DFT results

When a neutral Sb vacancy in ZrNbSb (Pnma) (24-atom cell) is calculated with SOGGA11, the density of states within about 0.4 eV of the Fermi level is 0.633 states/eV per atom.
We ran HISS on AuSn2Sb (R-3m, rhombohedral) and found that its density of states within about 0.4 eV of the Fermi level is 0.367 states/eV per atom.
We ran PBEsol+D3 on Cu4SnPb7 (P-43m, cubic) (remark: doubtful) and found that its density of states within about 0.4 eV of the Fermi level is 0.586 states/eV per atom.
When a neutral Sc vacancy (5-fold site) in Sc7As2Te2 (Imm2) (33-atom cell) is calculated with HSE (remark: doubtful: the average over energy may be far from the value at the Fermi level itself, and can even change the other way), the density of states within about 0.4 eV of the Fermi level is 0.578 states/eV per atom.
We ran HSE06+D3(BJ) on an In atom occupying a Sn lattice site (In_Sn) (site 3 of 3) in NbSn3S7Se (P3m1, trigonal) (1 in 9) and found that its density of states within about 0.4 eV of the Fermi level is 0.257 states/eV per atom.
When Pb4Sb2O (I4mm, tetragonal) is calculated with TM, the density of states within about 0.4 eV of the Fermi level is 0.220 states/eV per atom.
We ran HSE on a Bi atom occupying a Se lattice site (Bi_Se) (next to 1 Ta and 2 W) in Ta2NbWSe8 (Pmm2, orthorhombic) (1 in 16) and found that its density of states within about 0.4 eV of the Fermi level is 0.425 states/eV per atom.
We ran GGA-PBEsol on a neutral Pt-on-Co antisite (next to 6 Co, 4 Cu and 2 Pt) in Co3PtCu4 (P2/m) (32-atom cell) and found that its density of states within about 0.4 eV of the Fermi level is 0.969 states/eV per atom, its spin polarisation near the Fermi level is -55.71 %, its net spin moment of the cell is 17.91 μB and its largest spin moment on one atom is 1.745 μB.
We ran r2SCAN+SOC on a Se atom occupying a S lattice site (Se_S) in NbS (P-6m2, hexagonal) (3.7% Se) and found that its density of states within about 0.4 eV of the Fermi level is 0.588 states/eV per atom.
We ran GGA-PBEsol on Ba5Bi2P (P-1) and found that its density of states within about 0.4 eV of the Fermi level is 0.620 states/eV per atom.
We ran r2SCAN+SOC on Sr2CuO2ClBr (I4mm, tetragonal) and found that its density of states within about 0.4 eV of the Fermi level is 0.127 states/eV per atom.
When an Ir atom occupying a Co lattice site (Ir_Co) (next to 6 Co, 3 Cu and 3 Ni) in Co4NiCu2 (R3m, rhombohedral) (6.25% Ir) is calculated with LDA, the density of states within about 0.4 eV of the Fermi level is 1.157 states/eV per atom, the spin polarisation near the Fermi level is -53.04 %, the net spin moment of the cell is 25.37 μB and the largest spin moment on one atom is 1.565 μB.